Computed values

At the rev-vdW-DF2 level, an ordered monolayer of the sulfonic acid C8H18O3S (R-SO3H → RSO3* + ½ H2, R = octyl) on clean gold (111) surface (3.43 molecules per nm², 1 per cell) (remark: without the herringbone reconstruction) shows a n(gauche) for the tail bonds of 0 per cell, an average number of bonds anchoring the adsorbate to the surface of 2 per molecule and a mean bonding distance between oxygen in the molecule and gold in the surface of 2.29 angstrom.